Computed values

With r2SCAN+rVV10, we obtain for Al(001) on SiC(110) (zinc blende structure) an interfacial distance of 1.98 angstrom.
With r2SCAN+rVV10, we obtain for Ag(111) on C(110) (diamond structure) an interfacial distance of 2.09 angstrom.
Calculations on a film of Os(0001) on NaTaO₃(010) (orthorhombic perovskite structure) with r2SCAN+rVV10 yield an interfacial distance of 2.23 angstrom.
With r2SCAN+rVV10, we obtain for a film of Au(001) on CaF₂(111) (fluorite structure) an interfacial distance of 2.65 angstrom.
Calculations on a film of Pt(111) on BaF₂(110) (fluorite structure) with r2SCAN+rVV10 yield an interfacial distance of 2.22 angstrom.
Calculations on Cu3Au(111) on Al-ended LiAlO2(101) (γ-LiAlO2 structure) with r2SCAN+rVV10 yield an interfacial distance of 1.63 angstrom.
With r2SCAN+rVV10, we obtain for Cu(111) on TeO2(101) (paratellurite structure) an interfacial distance of 2.02 angstrom.
Calculations on Ni(001) on LiGaO2(010) (β-NaFeO2 structure) with r2SCAN+rVV10 yield an interfacial distance of 1.69 angstrom.
Calculations on Pt3Sn(111) on Si3N4(10−10) (β-silicon nitride structure) with r2SCAN+rVV10 yield an interfacial distance of 1.94 angstrom.
With r2SCAN+rVV10, we obtain for a film of In(101) on ZrO₂(001) (tetragonal zirconia structure) an interfacial distance of 2.51 angstrom.
Calculations on a film of Ga(010) on BP(110) (zinc blende structure) with r2SCAN+rVV10 yield an interfacial distance of 1.86 angstrom.
With r2SCAN+rVV10, we obtain for a film of Ir(111) on Mo₅Si₃(101) (W5Si3 structure) an interfacial distance of 1.92 angstrom.
With r2SCAN+rVV10, we obtain for a film of Pt(111) on Mg₂SiO₄(100) (olivine structure) an interfacial distance of 2.15 angstrom.
Calculations on Rh(001) on ZnAl2O4(001) (spinel structure) with r2SCAN+rVV10 yield an interfacial distance of 1.67 angstrom.
Calculations on a film of Re(0001) on CaF₂(110) (fluorite structure) with r2SCAN+rVV10 yield an interfacial distance of 2.35 angstrom.
Calculations on a film of Ta(110) on Pt-ended PtCoO₂(0001) (delafossite structure) with r2SCAN+rVV10 yield an interfacial distance of 2.18 angstrom.
Calculations on Ca(111) on AlN(11−20) (wurtzite structure) with r2SCAN+rVV10 yield an interfacial distance of 2.15 angstrom.
Calculations on a film of Pt(001) on ZrSiO₄(101) (zircon structure) with r2SCAN+rVV10 yield an interfacial distance of 2.16 angstrom.
With r2SCAN+rVV10, we obtain for a film of NiAl(110) on AlPO₄(101̄2) (berlinite structure) an interfacial distance of 2.23 angstrom.
With r2SCAN+rVV10, we obtain for a film of CuPd(110) on AlN(101̄0) (wurtzite structure) an interfacial distance of 2.06 angstrom.
Calculations on a film of Cu₃Au(111) on CaTiO₃(100) (orthorhombic perovskite structure) with r2SCAN+rVV10 yield an interfacial distance of 2.00 angstrom.
With r2SCAN+rVV10, we obtain for a film of Cu(111) on Ta₂O₅(110) (B-type pentoxide structure) an interfacial distance of 2.04 angstrom.
With r2SCAN+rVV10, we obtain for a film of Ru(0001) on YTaO₄(1̄11) (M′-fergusonite structure) an interfacial distance of 1.85 angstrom.
With r2SCAN+rVV10, we obtain for a film of Cu₃Au(111) on HfC(110) (rock salt structure) an interfacial distance of 1.95 angstrom.
Calculations on Cu3Au(111) on HfO2(110) (polar orthorhombic hafnia structure) with r2SCAN+rVV10 yield an interfacial distance of 2.13 angstrom.
With r2SCAN+rVV10, we obtain for Cu3Au(111) on LaInO3(100) (orthorhombic perovskite structure) an interfacial distance of 2.05 angstrom.
Calculations on a film of Co(0001) on ZrO₂(101) (tetragonal zirconia structure) with r2SCAN+rVV10 yield an interfacial distance of 1.75 angstrom.
With r2SCAN+rVV10, we obtain for a film of Cu(001) on ZnTiO₃(101̄4) (ilmenite structure) an interfacial distance of 1.44 angstrom.
Calculations on Zr(0001) on ZnF2(110) (rutile structure) with r2SCAN+rVV10 (remark: the interface didn't stay intact) yield an interfacial distance of 1.01 angstrom.
With r2SCAN+rVV10, we obtain for a film of Au(111) on SrF₂(111) (fluorite structure) an interfacial distance of 2.66 angstrom.
With r2SCAN+rVV10, we obtain for a film of Pt(111) on HfO₂(100) (polar orthorhombic hafnia structure) an interfacial distance of 1.79 angstrom.
Calculations on a film of Zn(0001) on CaCO₃(101̄4) (calcite structure) with r2SCAN+rVV10 yield an interfacial distance of 2.50 angstrom.